Simulation summary

Compound	Symmetry	System	Method	Distance from the Si atom to its nearest neighbour, P (charge 0) [Å]	Displacement of the Si atom from the lattice site (charge 0) [Å]
zinc-blende GaP	F-43m	Si on Ga's site	HSE06	2.28	0.10